Simulation summary

lithium fluoride (LiF) [P63/mmc] by DFT (r2SCAN) => magnetic moment per atom 0.0 μB/atom